Calculated properties

According to PBE0-D3(BJ), the gas-phase reaction CoCl2(NCMe) → CoCl2 + MeCN (NCMe: acetonitrile) has a Co-N bond length to the leaving ligand in the reactant of 2.008 Å, a total Mayer-Wiberg bond order to the leaving ligand of 0.28, a relaxed force constant of the bond that breaks of 108 N/m, a q<sub>Bader</sub>(leaving ligand) in the reactant of 0.08 e and an electronic dissociation energy to unrelaxed fragments of 111 kJ/mol.